First-principles data

D03 Fe$_3$Al (under an applied pressure of 2.5 GPa) was studied in DFT (r2SCAN) (remark: doubtful: the average over energy may be far from the value at the Fermi level itself, and can even change the other way), where its density of states within about 0.2 eV of the Fermi level equals 0.947 states/eV per atom and its spin polarisation near the Fermi level equals -63.82 %. orthorhombic ZrTiN in Pmn2$_1$ was studied in DFT (PBEsol), where its density of states within about 0.2 eV of the Fermi level equals 0.515 states/eV per atom, its Drude plasma energy (mean over directions) equals 3.695 eV and its resistivity times mean free path, ρλ (mean over directions) equals 13.86 10⁻¹⁶ Ω m². Within DFT (PBE), AuCdSb in F-43m (+2.4% uniaxial strain along [001]) is found to have a density of states within about 0.2 eV of the Fermi level of 0.307 states/eV per atom, a mean Fermi velocity of 8.749 10⁵ m/s, an energy relative to the unstrained cell of 1.224 meV/atom and a uniaxial stress, positive in tension of 0.756 GPa. Within DFT (PBEsol), rhombohedral Hf$_5$CN$_4$ in R-3m (-1.2% (0001) biaxial strain) is found to have a density of states within about 0.2 eV of the Fermi level of 0.289 states/eV per atom, an energy relative to the unstrained cell of 5.602 meV/atom and a mean in-plane stress, positive in tension of -6.166 GPa. Within DFT (PBEsol), hexagonal Ag$_2$CuSn in P-6m2 (under an applied pressure of 4 GPa) is found to have a density of states within about 0.2 eV of the Fermi level of 0.322 states/eV per atom. Within DFT (PBEsol), tetragonal La$_2$CdSiO$_6$ in P4/mmm (at the lattice parameters of La$_2$NiSiO$_6$) (remark: doubtful) is found to have a density of states within about 0.2 eV of the Fermi level of 0.108 states/eV per atom. cubic EuNbO$_3$ was studied in DFT (r2SCAN) (remark: doubtful), where its density of states within about 0.2 eV of the Fermi level equals 0.276 states/eV per atom and its spin polarisation near the Fermi level equals 6.71 %. Within DFT (PBE), monoclinic Ti$_2$PtPdSi$_4$ in Pm is found to have a density of states within about 0.2 eV of the Fermi level of 0.361 states/eV per atom. orthorhombic ZrNbMo$_2$Si$_4$ in Pmmm was studied in DFT (PBEsol), where its density of states within about 0.2 eV of the Fermi level equals 0.569 states/eV per atom. Within LDA (VWN), hexagonal BiP in P-6m2 is found to have a density of states within about 0.2 eV of the Fermi level of 0.481 states/eV per atom. Within revPBE, tetragonal Ba$_2$MnNiO$_6$ in P4/mmm (uniaxial strain ε = -1% along [110]) is found to have a density of states within about 0.2 eV of the Fermi level of 0.971 states/eV per atom, a spin polarisation near the Fermi level of -2.69 % and a largest spin moment on one atom of 2.415 μB. NiCoB2 in P21/m (-0.5% uniaxial strain along [100]) was studied in DFT (PBEsol), where its density of states within about 0.2 eV of the Fermi level equals 0.488 states/eV per atom, its energy relative to the unstrained cell equals 0.213 meV/atom and its uniaxial stress, positive in tension equals -1.933 GPa. rhombohedral BaNb$_3$O$_6$ in R3m (+1% uniaxial deformation along [0001], cell otherwise fixed) was studied in DFT (PBE), where its density of states within about 0.2 eV of the Fermi level equals 0.349 states/eV per atom. Within RPBE+D3, Cu2TeSe in P-6m2 (-2% biaxial strain in the (0001) plane) is found to have a density of states within about 0.2 eV of the Fermi level of 0.603 states/eV per atom, an energy relative to the unstrained cell of 2.555 meV/atom and a mean in-plane stress, positive in tension of -0.839 GPa. hexagonal close-packed W was studied in AM05, where its density of states within about 0.2 eV of the Fermi level equals 0.983 states/eV per atom. Within DFT-LDA, tetragonal Ga$_4$Sn$_3$Ge in I-42m (remark: doubtful) is found to have a density of states within about 0.2 eV of the Fermi level of 0.440 states/eV per atom. Within MS2, TaWCo6 in P-6m2 (spins ferromagnetic) is found to have a density of states within about 0.2 eV of the Fermi level of 0.373 states/eV per atom, a spin polarisation near the Fermi level of -22.13 % and a largest spin moment on one atom of 0.670 μB. Within r2SCAN+D3(BJ), TaTi3Si4 in Pmmm is found to have a density of states within about 0.2 eV of the Fermi level of 0.529 states/eV per atom. monoclinic TaCrP$_8$ in C2 was studied in DFT (r2SCAN), where its density of states within about 0.2 eV of the Fermi level equals 0.240 states/eV per atom. hexagonal WVAs$_2$Cl$_2$ in P-6m2 (under an applied pressure of 4 GPa) was studied in DFT-LDA, where its density of states within about 0.2 eV of the Fermi level equals 0.599 states/eV per atom. LaCuO3 in Pm-3m (started as P4/mmm) was studied in r2SCAN+D4, where its density of states within about 0.2 eV of the Fermi level equals 0.220 states/eV per atom. monoclinic Ge$_4$Si$_3$C in Pm was studied in DFT (PBE), where its density of states within about 0.2 eV of the Fermi level equals 0.144 states/eV per atom. cubic PtSi in Fm-3m was studied in rVV10, where its density of states within about 0.2 eV of the Fermi level equals 0.453 states/eV per atom and its energy relative to the Pnma structure equals 300.8 meV/atom. tetragonal ScNiO$_3$ in P4mm (at the lattice parameters of ScFeO$_3$) was studied in DFT (PBEsol) (remark: doubtful), where its density of states within about 0.2 eV of the Fermi level equals 0.366 states/eV per atom and its spin polarisation near the Fermi level equals -20.85 %. orthorhombic PdNiGe$_2$ in Pmn2$_1$ (+1% uniaxial deformation along [100], cell otherwise fixed) was studied in DFT (PBEsol), where its density of states within about 0.2 eV of the Fermi level equals 0.267 states/eV per atom, its energy relative to the unstrained cell equals 0.638 meV/atom and its uniaxial stress, positive in tension equals 1.622 GPa. Within DFT-LDA, monoclinic Ti$_2$NiCu in P2$_1$/m (+1.5% uniaxial deformation along [001], cell otherwise fixed) is found to have a density of states within about 0.2 eV of the Fermi level of 0.675 states/eV per atom, an energy relative to the unstrained cell of 2.426 meV/atom and a uniaxial stress, positive in tension of 3.874 GPa. La2BiO2 in I4/mmm was studied in r2SCAN+rVV10, where its density of states within about 0.2 eV of the Fermi level equals 0.151 states/eV per atom. tetragonal CoAl$_3$ in P4/mmm (uniaxial strain ε = +2.4% along [100]) was studied in DFT (r2SCAN), where its density of states within about 0.2 eV of the Fermi level equals 0.438 states/eV per atom, its mean Fermi velocity equals 5.795 10⁵ m/s, its energy relative to the unstrained cell equals 5.001 meV/atom and its uniaxial stress, positive in tension equals 4.670 GPa. Within DFT-LDA, Pd2Si in P63/mmc is found to have a density of states within about 0.2 eV of the Fermi level of 0.473 states/eV per atom. orthorhombic CoFePt$_2$Ni$_4$ in Pmmm (-1.6% (001) biaxial strain) was studied in DFT-LDA, where its density of states within about 0.2 eV of the Fermi level equals 1.370 states/eV per atom, its spin polarisation near the Fermi level equals -57.59 %, its largest spin moment on one atom equals 2.690 μB, its energy relative to the unstrained cell equals 6.131 meV/atom and its mean in-plane stress, positive in tension equals -5.237 GPa. monoclinic ZrTiSi$_2$ in P2$_1$/m (+1.6% (001) biaxial strain) was studied in PBE+SOC, where its density of states within about 0.2 eV of the Fermi level equals 0.305 states/eV per atom. NaGa4 in I4/mmm (-2.4% biaxial strain in the (001) plane) was studied in DFT (PBE), where its density of states within about 0.2 eV of the Fermi level equals 0.208 states/eV per atom and its mean in-plane stress, positive in tension equals -2.053 GPa.